Calculated properties

r2SCAN run on Li12Mg3Hf2Zr7N18(010) surface (Cm) finished: ionization potential (IP) = 4.0 eV
r2SCAN run on Be2PN3 (Cc), (010) surface finished: ionization potential (IP) = 6.8 eV
r2SCAN run on BaMgH3Br(001) surface (Pnma) finished: ionization potential (IP) = 5.6 eV
r²SCAN+rVV10 run on NaYTe2(10-14) surface (R-3m) finished: ionization potential (IP) = 5.1 eV
r²SCAN+rVV10 run on GaGeTe(0001) surface (R-3m) finished: ionization potential (IP) = 5.2 eV
r²SCAN+rVV10 run on CsAu3S2(0001) surface (P-3m1) finished: ionization potential (IP) = 4.0 eV
r²SCAN+rVV10 run on BeTe(11-20) surface (P6_3mc) finished: ionization potential (IP) = 5.6 eV
r2SCAN run on LiBe2BO4(010) surface (Pc) finished: ionization potential (IP) = 6.1 eV